DFT (PBEsol) predicts that NaPtIr2O6 in Cmmm has a volume of 11.5 Å³ per atom.

r2SCAN meta-GGA gives Li2MgSc4Ge2Si6O24 in P-1 a net magnetization of 0.00 μB/atom.

r2SCAN meta-GGA gives LaY3Sb4 in Pm-3m a net magnetization of 0.00 μB/atom.

HSE06 hybrid DFT gives SrNdGaGeO₆ in P1̄, no. 2 (remark: 4f levels left out) a calculated smallest direct band-gap energy Eg,dir of 4.33 eV.

r2SCAN+rVV10 predicts that the (211) surface of Zn3In20SnO32 in P-43m (remark: perhaps lowered by a distortion) has a γ_surf of 0.98 J/m².

r2SCAN meta-GGA gives the (001) surface plane of Cu₁₃Al₂SnS₁₆ in Cm, no. 8 a γ_surf of 0.16 J/m².

r2SCAN, for the best-conducting or the mean polarisation gives W₂N₃ in P6₃/mmc, no. 194 (remark: above a zero of ε1 at 1.01 eV that is too damped to count) a lowest plasmon excitation energy (polarization-averaged or polarized along the best-conducting direction) of 15.93 eV.

r2SCAN+rVV10 predicts that Cs4Hf2OF12 in P1 has a net magnetization of 0.00 μB/atom.

r2SCAN+rVV10 predicts that NaMg₄Ag₃Sb₄ in P4̄3m, no. 215 has a G of 19 GPa and a Young's modulus of 52 GPa.

r2SCAN meta-GGA gives CdIr₃O₈ in Cmmm, no. 65 (remark: the magnetic order is undecided) a largest atom-resolved magnetic moment of 0.26 μ_B, a μ_0M_s of 0.00 T, an absolute spin polarisation at the Fermi level of 0.00 % and a lowest energy among non-FM spin configurations, referenced to FM of -3 meV per magnetic atom.

r2SCANh gives ZnInPTe in R3m, no. 160 a net magnetization of 0.00 μB/atom.

r2SCAN meta-GGA predicts that Si₃P₄ in C2/m, no. 12 has a formation energy from the elements of -0.12 eV atom⁻¹.

r2SCAN+U gives Ra₂BaNiO₄ in P4/nmm, no. 129 a calculated smallest direct band-gap energy Eg,dir of 2.42 eV.

r2SCAN+rVV10 predicts that the (101̄0) surface plane of Sc₂Zr₃Te₆ in P3̄1m, no. 162 has a γ_surf of 0.81 J/m².

HSE06 hybrid DFT predicts that SrMg2Al2N4 in P4/m has a volume of 12.2 Å³ per atom.

HSE06 hybrid DFT predicts that GeB₂O₅ in P2₁/c, no. 14 has a formation energy from the elements of -2.05 eV atom⁻¹.